DFT results

- VMnCoNi (Pmmm): PBEsol (remark: doubtful) net magnetic moment μ 0.39 Bohr magnetons per atom
- CoCu2AuIn2 (P-4m2): r2SCAN DOS near E_F (about ±0.2 eV) 0.439 states/eV per atom